DFT results

Calculations on a 2D sheet of SnPbSeTe with rev-vdW-DF2 yield an enthalpy of formation of -0.32 eV/atom.
Calculations on GaAlO<sub>3</sub> (Pm-3m, No. 221) with r²SCAN yield an enthalpy of formation of -1.69 eV/atom.
Calculations on Fe2PtPd (Pmmm) with MACE-MPA-0 (machine-learned potential) yield an enthalpy of formation of -0.15 eV/atom.
With r²SCAN, we obtain for ScPb<sub>2</sub>TaO<sub>6</sub> (Pmm2, No. 25) an enthalpy of formation of -2.58 eV/atom.
Calculations on ordered Sn<sub>0.125</sub>Si<sub>0.875</sub> (Cm, No. 8) with MACE-MPA-0 (machine-learned potential) yield an enthalpy of formation of 0.07 eV/atom.
With r²SCAN, we obtain for PbSi4C2Ge3 (R3m) (remark: doubtful: it includes the strain energy of another functional's geometry) an enthalpy of formation of 0.36 eV/atom.
Calculations on HfMoSi (Pnma, No. 62) with LAK (remark: doubtful: it includes the strain energy of another functional's geometry) yield an enthalpy of formation of -0.71 eV/atom.
With r²SCAN, we obtain for ordered In<sub>0.75</sub>Al<sub>0.25</sub>Sb (Cm, No. 8) (Cm chemical order, 33% hetero-pairs) an enthalpy of formation of -0.24 eV/atom.
With LDA, we obtain for Mo2VReS8 (molybdenum vanadium rhenium sulfide) (Pmm2) (remark: doubtful: it includes the strain energy of another functional's geometry) an enthalpy of formation of -1.04 eV/atom.
Calculations on MgZn<sub>2</sub>S<sub>2</sub>Se (P3m1, No. 156) with optB88-vdW (remark: doubtful: it includes the strain energy of another functional's geometry) yield an enthalpy of formation of -1.06 eV/atom.
With r²SCAN, we obtain for CoP (P6<sub>3</sub>/mmc, No. 194) an enthalpy of formation of -0.44 eV/atom. Experiment gives CoP (orthorhombic, Pnma) a formation enthalpy of -30 kcal/mol (298 K).
Calculations on LaMnCu (Imma, No. 74) with AM05 (remark: not the ground state; doubtful: it includes the strain energy of another functional's geometry) yield an enthalpy of formation of 0.19 eV/atom.